formula & space group & case & method & remark & result \\
\hline
Sc₂Ru₂Al & Immm, No. 71 & - & DFT-PBEsol & - & DOS within ~0.2 eV of EF 0.690 states/eV per atom \\
CaTlInBr₄ & Cm, No. 8 & - & r2SCAN+rVV10 & - & electron band mass 0.56 m₀ \\
Zr2VN & Immm & - & DFT-r2SCAN & - & average volume per atom 16.1 Å^3/atom \\
InGa₄BP₆ & P3m1, No. 156 & - & DFT-r2SCAN & - & min. optical phonon freq. at Γ (imag. as negative) 46.68 cm⁻¹; average κL at 300 K 8.332 W/(m·K); lattice contribution to the thermal conductivity normal to the c axis at 300 K 8.584 W/(m·K); isotopically pure lattice thermal conductivity κ_pure at 300 K, averaged over x, y and z 8.492 W/(m·K) \\
hexagonal ZrO & P6̄2m, No. 189 & - & DFT-r2SCAN & without LO-TO splitting & ω_max(Γ) 529 cm⁻¹ \\
GaAl₂P₃ & P3m1, No. 156 & pressure: 0.5 GPa & PET-MAD-S 1.6 (machine-learned potential) & - & average volume per atom 20.3 Å^3/atom \\
BaY & Cmmm, No. 65 & - & WC & - & average volume per atom 38.8 Å^3/atom \\
ZnCd₅Se₆ & P31m, No. 157 & - & Stillinger-Weber (force field) & - & E_mix (ref. CdSe and ZnSe, both P63mc) 5.643 meV/atom \\